hydroxylated anatase TiO2(001), with 4.7 terminal OH per nm², surface Ti atom (bonded to 5 O, and to Cl of the adsorbate; 1.6 Å below the adsorbate-free surface's top heavy atom; one of 3 alike) beside intact adsorbed HfCl4, coverage 0.78 per nm² by HSE06 ΔSCF on r2SCAN+rVV10 geometries (remark: its lab check passed, but had no case like this; the real surface's full reconstruction is left out; less sure for a transition metal in a compound) -> Ti 2p3/2 core-level shift with respect to the substrate line -0.23 eV
OH adsorbed on AlN(10-10), with one F on each top Al and one H on each top N, coverage 1.08 per nm², intact by rev-vdW-DF2//r2SCAN+rVV10 (remark: not checked against measurements; a bond of the surface opens) -> adsorption energy, defined as E(adsorbate/surface) − E(surface) − E(free adsorbate) -0.88 eV
bare (100) surface of TiC, ordered monolayer of the carboxylic acid C9H18O2 (R-COOH → RCOO* + ½ H2, R = octyl), 4.29 molecules per nm², 2 per cell by optB88-vdW on rev-vdW-DF2 geometries (remark: not checked against measurements; noisy by about 0.05 eV) -> Φ_bare 4.70 eV
rearranged form of amorphous Si3N4 with NH2 and NH, one impact of a neutral 25 eV Cl atom, incident along the normal, on a line that passes 1.12 Å from N 4.2 Å below the top and 0.41 Å from Si 5.2 Å below the top, slab at 0 K, depths below the host's highest atom, negative above it by r2SCAN molecular dynamics (remark: one trajectory, not a mean; a learned potential made the glass) -> PE gain (t = 524.3 fs) 4.32 eV
o-HfO2 [#29], Zr substitutional on Hf paired with a C substitutional on O, charge -1, spin 1/2, on the O site with 4 Hf at a mean 2.18 Å, about C1 symmetry, nucleus: O with 3 Hf at 2.02 to 2.16 Å, 2.84 Å from the atom with the most spin by HSE06 (remark: this charge is never the stable one; the electron may be partly the host's own) -> smallest-magnitude principal value of the ¹⁷O hyperfine tensor -3.63 MHz, ¹⁷O HFC principal value Aii (second largest in magnitude) -3.75 MHz, largest-magnitude principal value of the ¹⁷O hyperfine tensor -11.9 MHz, core spin-polarisation contribution to A_iso(¹⁷O) 2.04 MHz
Hf-site In near the a-HfO2/a-InGaZnO4 interface, 0.4 Å into the amorphous HfO2 from interface 1, at a site bonded to 6 O, Fermi level at the VBM of amorphous InGaZnO4, against tetragonal In and hcp Hf by HSE06 (remark: one site in one model; not converged with the cell's size; a hybrid's energy for a metal is a doubtful reference; not checked against measurements) -> E_form(q = 0) 7.68 eV, E_form(q = -1) 8.83 eV
diffusion of the pair of substitutional Zr and a vacancy on Ru sites along the Σ3 (111)[1-10] symmetric tilt grain boundary in CsCl-type RuAl by PBEsol (remark: not checked against measurements; the defect's lowest form includes an antisite, and might come apart) -> segregation energy of the defect from the RuAl lattice interior (negative = trapped at the boundary) -1.54 eV
cyclo[CCCCHCHCH] adsorbed on Si-terminated tetragonal WSi2(112) precovered with 14.5 Si per nm², 1.24 nm² cell by r2SCAN+rVV10//rev-vdW-DF2 (remark: the same calculation in rev-vdW-DF2 missed its lab check on clean surfaces; the surface itself rearranges; the layer rearranges into a lower form than its reference; the search may have missed a lower arrangement of the layer) -> formation energy with CH4(g) and H2(g) as reference states 7.29 eV, shift in adsorption energy vs. the clean surface (positive if weaker) -0.27 eV
H-terminated Si(100)-(2×1) (one H per dimer atom), band of the Ir-Si stretch of Si bonded to Ir and three Si (mixed with the motion of the slab's own bonds; one mode per cell) at the reacting site after the step Si-H* + Ir(acac)3 → Si-Ir(acac)2* + Hacac, 1.2 nm² cell by PBEsol (remark: the product may have lower forms; less sure, as it couples to atoms that were held) -> harmonic vibrational wavenumber ν̃ 406 cm-1
monoclinic ZrO2 [P21/c], N on O's site next to Ti on Zr's site, in its lowest form at each charge by r2SCAN (remark: the supercell may bias an open shell's anisotropy; not checked against measurements) -> rate of change of the formation energy with equibiaxial tensile strain in (001), charge +2, Fermi level at the top of the valence band 111 meV/%, linear coefficient of E_f(ε) for uniaxial stress in the [100] direction, ε > 0 in tension, charge state +2, εF at the VBM 48 meV/%
gallium zinc oxide (amorphous, 1 Ga per 2 Zn), nearest metal to an H on metal at an O vacancy holding one H (charge +1) by LAK on r2SCAN geometries (remark: such values missed their lab check; a learned potential made the glass; some sites include a lasting rearrangement of the glass) -> maximum absolute ⁷¹Ga quadrupolar coupling constant C_Q among 16 sites where that atom is Ga 35.1 MHz, 1σ site-to-site scatter of the unsigned ⁷¹Ga quadrupole coupling C_Q (e²qQ/h) for 16 sites where the atom in question is Ga 7.6 MHz, average magnitude of ⁷¹Ga C_Q in GaO_3H_1 environments (13 sites) 16.8 MHz, average magnitude of ⁷¹Ga C_Q in GaO_4H_1 environments (3 sites) 18.3 MHz
beta-Ga2O3 [#12], Hg substitutional on Ga, charge 0, spin 1/2, on the Ga site with 6 O at a mean 2.00 Å, about C1 symmetry by HSE06 -> sum of Ga atomic spin populations 0.00 electrons, sum of Hg atomic spin populations 0.26 electrons, sum of O atomic spin populations 0.74 electrons